BaYSi4N7 (No. 186)
functional: r2SCAN+rVV10
formation energy from the elements: -1.5 eV/atom